Calculated properties

shorted Hf0.5Zr0.5O2-based FeCAP (Pca21 phase, (111) orientation) with Rh(111) electrodes, 6 cation planes thick, ordered alloy, fcc Rh strained to fit the film, abrupt single-domain model, polarization counted from cubic fluorite, with 1/2 O added and 1/2 H added for each outermost cation at its top interface, at the bottom electrode by r2SCAN+rVV10 (remark: this method missed its lab check; includes any change in the interface's bonding) => n-type SBH difference between polarization states (away from minus toward the electrode) -0.07 eV, eff. screening length -0.009 angstrom